DFT results

compound; symmetry; case; functional; E_strain [meV/atom]; direction-averaged in-plane stress σ_ip (positive for tension) [GPa]
CMo₂; P-3m1; (10-10) biaxial strain, ε = +1.5%; PET-OMAD-S (machine-learned potential); 7.640; 6.610